Calculated properties

We ran r²SCAN on Ga1 Mn2 V2 (space group I4mm) (remark: may be wrong, to judge by measurements) and found that its Curie temperature is 2380 K, its mean field temperature is 3420 K, its Curie Weiss temperature is -3870 K, its magnon bandwidth is 865 meV, its spin wave stiffness is 6220 meV Å² and its exchange stiffness is 39 pJ/m.
We ran r2SCAN+U on Ti2V2O7 (space group P1) and found that its Curie temperature is 18 K.
When Ba4 P4 Ta1 (space group P4₂/nmc) is calculated with r²SCAN, the Curie temperature is 53 K, the mean field temperature is 86 K, the Curie Weiss temperature is 86 K and the magnon bandwidth is 306 meV.
We ran r²SCAN on Fe1 Ni4 S4 (space group I-42m) and found that its Curie temperature is 529 K.
We ran r²SCAN on Pd3VSe4 (space group P-43m) and found that its Curie temperature is 64 K, its mean field temperature is 75 K, its Curie Weiss temperature is 75 K, its magnon bandwidth is 54 meV, its spin wave stiffness is 425 meV Å² and its exchange stiffness is 0.79 pJ/m.
When V6MnNi (space group Pm-3) is calculated with r²SCAN, the Curie temperature is 152 K and the Curie Weiss temperature is -362 K.
When Ba1 In2 La2 (space group P4/mbm) is calculated with r²SCAN, the Curie temperature is 19 K, the mean field temperature is 22 K, the Curie Weiss temperature is 22 K and the magnon bandwidth is 102 meV.
We ran r²SCAN on Fe1 Pt1 Zr4 (space group I422) and found that its Curie temperature is 189 K, its mean field temperature is 291 K, its Curie Weiss temperature is 291 K and its magnon bandwidth is 133 meV.
When In3 Sc5 Sr1 (space group P6₃/mcm) is calculated with r²SCAN, the Curie temperature is 111 K, the mean field temperature is 201 K and the Curie Weiss temperature is 201 K.
We ran r²SCAN on Bi2 Ir1 Sc6 (space group P-62m) and found that its Curie temperature is 136 K, its mean field temperature is 206 K and its Curie Weiss temperature is 206 K.
We ran r²SCAN on quadruple perovskite BiCu₃Mn₄O₁₂ and found that its Curie temperature is 297 K, its mean field temperature is 337 K, its Curie Weiss temperature is 337 K, its magnon bandwidth is 84 meV, its spin wave stiffness is 341 meV Å² and its exchange stiffness is 7.0 pJ/m.
We ran r²SCAN on Fe1 Mn2 Ti3 (space group P4/mmm) and found that its Curie temperature is 787 K, its mean field temperature is 984 K, its Curie Weiss temperature is 983 K and its magnon bandwidth is 489 meV.
We ran r²SCAN on Au1 Fe2 Sc5 (space group I4/mcm) and found that its Curie temperature is 517 K.
When Te4 Ti3 (space group C2/m) is calculated with r²SCAN, the Curie temperature is 113 K.
We ran r²SCAN on Co1 Cs1 Gd1 O3 (space group Cmcm) and found that its Curie temperature is 31 K and its mean field temperature is 98 K.
We ran r²SCAN on Sc3ZnAl (space group Cmcm) and found that its Curie temperature is 271 K, its spin wave stiffness is 528 meV Å² and its exchange stiffness is 2.7 pJ/m.
When Eu1 S4 Y2 (space group Pnma) is calculated with r2SCAN+U, the Curie temperature is 2.8 K, the mean field temperature is 10 K, the Curie Weiss temperature is 10 K, the magnon bandwidth is 1.5 meV, the spin wave stiffness is 0.84 meV Å² and the exchange stiffness is 0.01 pJ/m. Experiment gives it a Curie-Weiss temperature of -1 K (CaFe2O4 type).
When Mn1 O6 Ti1 V2 (space group P1) is calculated with r²SCAN, the Curie temperature is 206 K, the mean field temperature is 306 K, the magnon bandwidth is 123 meV, the spin wave stiffness is 765 meV Å² and the exchange stiffness is 2.9 pJ/m.
When Ag1 La1 Sn1 Y1 (space group F-43m) is calculated with r²SCAN, the Curie temperature is 205 K, the mean field temperature is 224 K, the Curie Weiss temperature is 224 K and the magnon bandwidth is 159 meV.
When Cl6 Eu5 O4 Si1 (space group C2/c) is calculated with r2SCAN+U, the Curie temperature is 3.9 K, the mean field temperature is 6.0 K, the Curie Weiss temperature is 5.8 K, the magnon bandwidth is 0.80 meV, the spin wave stiffness is 1.2 meV Å² and the exchange stiffness is 0.05 pJ/m.
We ran r²SCAN on RbMg4Mn6O15 (space group Im-3m) and found that its Curie temperature is 350 K, its mean field temperature is 604 K and its Curie Weiss temperature is 604 K.
When As2 Cr3 V3 (space group R32) is calculated with r²SCAN, the Curie temperature is 110 K, the spin wave stiffness is 1250 meV Å² and the exchange stiffness is 5.0 pJ/m.
We ran r²SCAN on O9 Ra3 Tc2 (space group R-3m) and found that its Curie temperature is 193 K.
When Ba2 Fe1 Mg1 O6 (space group Fm-3m) is calculated with r²SCAN, the Curie temperature is 159 K, the mean field temperature is 178 K, the Curie Weiss temperature is 178 K, the magnon bandwidth is 26 meV, the spin wave stiffness is 221 meV Å² and the exchange stiffness is 2.8 pJ/m.